| Formula | Space group | Theory | Result |
|---|---|---|---|
| Cu5P | No. 65 | r2SCAN | avg. Bader vol. (Cu) 11.0 Å3; avg. Bader vol. (P) 15.1 Å3 |
| Fe3Ta2Sc | No. 123 | r2SCAN | avg. Bader vol. (Sc) 10.9 Å3; avg. Bader vol. (Ta) 14.6 Å3; avg. Bader vol. (Fe) 16.0 Å3 |
| Pu4CaO12 | No. 12 | r2SCAN+U | avg. Bader vol. (Ca) 11.6 Å3; avg. Bader vol. (Pu) 15.3 Å3; avg. Bader vol. (O) 16.1 Å3 |
| Cu2Na2B12O21 | No. 15 | r2SCAN+U | avg. Bader vol. (Na) 9.3 Å3; avg. Bader vol. (Cu) 10.1 Å3; avg. Bader vol. (B) 1.4 Å3; avg. Bader vol. (O) 14.8 Å3 |
| AlMn3Y2 | No. 166 | r2SCAN | avg. Bader vol. (Y) 17.3 Å3; avg. Bader vol. (Mn) 21.7 Å3; avg. Bader vol. (Al) 22.1 Å3 |
| C21H15BrOS | No. 2 | r2SCAN+rVV10 | avg. Bader vol. (C) 10.7 Å3; avg. Bader vol. (H) 6.5 Å3; avg. Bader vol. (O) 13.9 Å3; avg. Bader vol. (S) 26.2 Å3; avg. Bader vol. (Br) 37.7 Å3 |
| SnCr2Na2Se6 | No. 12 | r2SCAN | avg. Bader vol. (Na) 9.9 Å3; avg. Bader vol. (Cr) 10.8 Å3; avg. Bader vol. (Sn) 16.5 Å3; avg. Bader vol. (Se) 33.2 Å3 |
| Ca5PtAu2 | Pbam | r2SCAN | avg. Bader vol. (Ca) 15.9 Å3; avg. Bader vol. (Pt) 47.6 Å3; avg. Bader vol. (Au) 46.0 Å3 |
| In2TlNaBr4 | No. 10 | r2SCAN+rVV10 | avg. Bader vol. (Na) 10.4 Å3; avg. Bader vol. (Tl) 31.3 Å3; avg. Bader vol. (In) 31.6 Å3; avg. Bader vol. (Br) 40.3 Å3 |
| Sr4Ag9In13 | P-6m2 | r2SCAN | avg. Bader vol. (Sr) 21.3 Å3; avg. Bader vol. (Ag) 25.0 Å3; avg. Bader vol. (In) 25.4 Å3 |
| AlRhTh | No. 189 | r2SCAN | avg. Bader vol. (Th) 22.3 Å3; avg. Bader vol. (Rh) 26.7 Å3; avg. Bader vol. (Al) 12.6 Å3 |
| ordered Ba0.5Ca2.5As2 | No. 12 | r2SCAN+rVV10 | avg. Bader vol. (Ba) 28.4 Å3; avg. Bader vol. (Ca) 16.4 Å3; avg. Bader vol. (As) 49.1 Å3 |